DFT results

| Compound | Symmetry | System | Theory | Remark | Result |
|---|---|---|---|---|---|
| MoNbTe$_4$ | P$\bar{6}$m2 | - | rev-vdW-DF2 | - | DOS within ~0.2 eV of E$_F$ 0.572 states/eV per atom |
| YRu$_3$Si$_2$ | P6/mmm | - | DFT-PBE | doubtful: the k-mesh, or the interpolation on it, may be too coarse | DOS within ~0.2 eV of E$_F$ 0.926 states/eV per atom |
| B82 Ni$_2$In | - | under 4.5 GPa | DFT-r2SCAN | doubtful: the average over energy may be far from the value at the Fermi level itself, and can even change the other way | DOS within ~0.2 eV of E$_F$ 0.630 states/eV per atom |
| NiAl | Pm$\bar{3}$m | in the PdAl lattice | LAK | - | DOS within ~0.2 eV of E$_F$ 0.522 states/eV per atom; average electron speed at the Fermi level 6.390 10⁵ m/s; highest spin magnetic moment among all atomic sites 0.000 μ_B |
| MoReSTe$_3$ | P3m1 | - | rSCAN | - | DOS within ~0.2 eV of E$_F$ 0.456 states/eV per atom |
| MnCoNi6 | P4/mmm | +2% uniaxial strain along [001] | DFT-PBE | - | DOS within ~0.2 eV of E$_F$ 1.095 states/eV per atom; spin polarization P close to the Fermi level -63.81 %; highest spin magnetic moment among all atomic sites 3.189 μ_B |
| BaSrRu$_2$O$_6$ | Amm2 | strained +4.5% in shear between [001] and [010] | DFT-PBEsol | - | DOS within ~0.2 eV of E$_F$ 0.601 states/eV per atom; strain energy per atom 6.109 meV/atom; shear stress τ 3.408 GPa |
| ω-Nb | P6/mmm | - | PW91 | - | DOS within ~0.2 eV of E$_F$ 0.998 states/eV per atom; average electron speed at the Fermi level 4.473 10⁵ m/s; single-crystal elastic constant C11 252.6 GPa; single-crystal elastic constant C12 137.2 GPa; single-crystal elastic constant C13 91.94 GPa; single-crystal elastic constant C33 356.4 GPa |
| FeB-type HfSi | - | +1.5% biaxial (001) strain at constant perpendicular cell length | DFT-PBEsol | - | DOS within ~0.2 eV of E$_F$ 0.225 states/eV per atom; avg. in-plane stress (+ = tension) 5.315 GPa |
| W3Nb5 | Cmm2 | - | DFT-PBEsol | - | DOS within ~0.2 eV of E$_F$ 0.865 states/eV per atom |
| cubic antiperovskite MgCNi$_3$ | - | - | LAK | - | DOS within ~0.2 eV of E$_F$ 0.876 states/eV per atom |
| HfNbO₄ | R3̄m, No. 166 | +3.6% uniaxial deformation along [0001], cell otherwise fixed | DFT-PBE | - | DOS within ~0.2 eV of E$_F$ 0.951 states/eV per atom; strain energy per atom 11.96 meV/atom; stress along the uniaxial loading direction (positive for tension) 10.45 GPa |